First-principles data

TaNiSi in F-43m, No. 216, at a pressure of 15 GPa by r²SCAN (remark: doubtful) → electron-phonon mass enhancement parameter λ 1.445, electronic MFP λ<sub>e</sub> (T = 300 K) 1.503 nm
PtNiSi in P3m1, +3.6% uniaxial strain along [1-100], other dimensions held by GGA-PBEsol → electron-phonon mass enhancement parameter λ 0.266, electronic MFP λ<sub>e</sub> (T = 300 K) 10.39 nm
infinite-layer CaCuO<sub>2</sub>, +1.6% (110) biaxial strain by r²SCAN → electron-phonon mass enhancement parameter λ 0.123, electronic MFP λ<sub>e</sub> (T = 300 K) 28.77 nm
YPdAg<sub>4</sub> in F-43m, No. 216, fixed CaPdAg<sub>4</sub> cell by GGA-PBEsol → electron-phonon mass enhancement parameter λ 0.581, electronic MFP λ<sub>e</sub> (T = 300 K) 5.511 nm
Sc3S4 in I4/mmm, -0.8% biaxial strain in the (100) plane by r²SCAN → electron-phonon mass enhancement parameter λ 0.252, electronic MFP λ<sub>e</sub> (T = 300 K) 9.664 nm
HfNbC<sub>2</sub> in R-3m, No. 166, +2% (11-20) biaxial strain by GGA-PBEsol → electron-phonon mass enhancement parameter λ 0.614, electronic MFP λ<sub>e</sub> (T = 300 K) 5.000 nm
Sr<sub>4</sub>As in Pm-3m, No. 221 by r²SCAN (remark: doubtful) → electron-phonon mass enhancement parameter λ 0.339, electronic MFP λ<sub>e</sub> (T = 300 K) 2.823 nm
V<sub>5</sub>Mo<sub>3</sub> in Pmm2, No. 25, fixed Ti<sub>5</sub>Mo<sub>3</sub> cell by GGA-PBEsol → electron-phonon mass enhancement parameter λ 0.759, electronic MFP λ<sub>e</sub> (T = 300 K) 3.092 nm
Ti3WCN in Imm2 by r²SCAN → electron-phonon mass enhancement parameter λ 0.377, electronic MFP λ<sub>e</sub> (T = 300 K) 4.771 nm
TaNbCN in Imm2, No. 44, fixed TaMoCN cell by GGA-PBEsol → electron-phonon mass enhancement parameter λ 0.728, electronic MFP λ<sub>e</sub> (T = 300 K) 3.531 nm
face-centered cubic Pd, -1.6% (110) biaxial strain by r²SCAN → electron-phonon mass enhancement parameter λ 0.386, electronic MFP λ<sub>e</sub> (T = 300 K) 7.943 nm
TiWCu in P4/nmm, No. 129, +1.2% (110) biaxial strain by r²SCAN → electron-phonon mass enhancement parameter λ 0.272, electronic MFP λ<sub>e</sub> (T = 300 K) 9.324 nm
ScCu<sub>4</sub>Al in F-43m, No. 216 by r²SCAN (remark: doubtful) → electron-phonon mass enhancement parameter λ 0.091, electronic MFP λ<sub>e</sub> (T = 300 K) 27.16 nm
HfCuSn in F-43m, No. 216, fixed HfIrSn cell by GGA-PBEsol → electron-phonon mass enhancement parameter λ 0.451, electronic MFP λ<sub>e</sub> (T = 300 K) 4.474 nm
InAuNiSn in P3m1, No. 156, -0.75% (11-20) biaxial strain by r²SCAN → electron-phonon mass enhancement parameter λ 0.399, electronic MFP λ<sub>e</sub> (T = 300 K) 11.95 nm
CuAl<sub>3</sub> in Pm-3n, No. 223 by GGA-PBEsol → electron-phonon mass enhancement parameter λ 0.974, electronic MFP λ<sub>e</sub> (T = 300 K) 4.981 nm
YNi3Si2 in Cmmm by r²SCAN → electron-phonon mass enhancement parameter λ 0.352, electronic MFP λ<sub>e</sub> (T = 300 K) 6.578 nm
IrAl<sub>3</sub> in Pm-3n, No. 223 by r²SCAN → electron-phonon mass enhancement parameter λ 0.164, electronic MFP λ<sub>e</sub> (T = 300 K) 26.98 nm
Ba<sub>4</sub>Ag in Pm-3m, No. 221 by r²SCAN (remark: doubtful) → electron-phonon mass enhancement parameter λ 0.174, electronic MFP λ<sub>e</sub> (T = 300 K) 8.673 nm
Ta<sub>3</sub>MoAsP<sub>3</sub> in Amm2, No. 38 by r²SCAN → electron-phonon mass enhancement parameter λ 0.238, electronic MFP λ<sub>e</sub> (T = 300 K) 8.807 nm
MoTaNb<sub>2</sub>W<sub>4</sub> in C2/m, No. 12 by r²SCAN → electron-phonon mass enhancement parameter λ 0.231, electronic MFP λ<sub>e</sub> (T = 300 K) 18.53 nm
Zr<sub>2</sub>GaSi<sub>2</sub> in C2/c, No. 15 by r²SCAN → electron-phonon mass enhancement parameter λ 0.543, electronic MFP λ<sub>e</sub> (T = 300 K) 4.355 nm
HfPt<sub>3</sub> in Pm-3m, No. 221, fixed TiPt<sub>3</sub> cell by r²SCAN → electron-phonon mass enhancement parameter λ 0.027, electronic MFP λ<sub>e</sub> (T = 300 K) 147.7 nm
CaAlLaGa in F-43m, No. 216 by r²SCAN → electron-phonon mass enhancement parameter λ 0.670, electronic MFP λ<sub>e</sub> (T = 300 K) 3.819 nm
NbTaW<sub>2</sub>Si<sub>2</sub> in Fmm2, No. 42, fixed HfTaW<sub>2</sub>Si<sub>2</sub> cell by r²SCAN → electron-phonon mass enhancement parameter λ 0.939, electronic MFP λ<sub>e</sub> (T = 300 K) 2.263 nm
Ti2RuMoN2 in Imm2 by r²SCAN → electron-phonon mass enhancement parameter λ 0.377, electronic MFP λ<sub>e</sub> (T = 300 K) 4.704 nm
SrAg<sub>5</sub> in F-43m, No. 216, fixed LaAg<sub>5</sub> cell by r²SCAN → electron-phonon mass enhancement parameter λ 0.382, electronic MFP λ<sub>e</sub> (T = 300 K) 9.794 nm
PdNiSi<sub>2</sub> in Pmn2<sub>1</sub>, No. 31, fixed CoNiSi<sub>2</sub> cell by GGA-PBEsol → electron-phonon mass enhancement parameter λ 0.360, electronic MFP λ<sub>e</sub> (T = 300 K) 9.822 nm
BaPt2 in Fd-3m by r²SCAN → electron-phonon mass enhancement parameter λ 0.338, electronic MFP λ<sub>e</sub> (T = 300 K) 9.364 nm
ScNb<sub>2</sub>B<sub>4</sub> in Immm, No. 71 by r²SCAN → electron-phonon mass enhancement parameter λ 0.234, electronic MFP λ<sub>e</sub> (T = 300 K) 15.44 nm
Li2RhIn in F-43m by GGA-PBEsol → electron-phonon mass enhancement parameter λ 0.256, electronic MFP λ<sub>e</sub> (T = 300 K) 13.88 nm
TaTiC2 in Pmmn by GGA-PBEsol → electron-phonon mass enhancement parameter λ 0.480, electronic MFP λ<sub>e</sub> (T = 300 K) 7.168 nm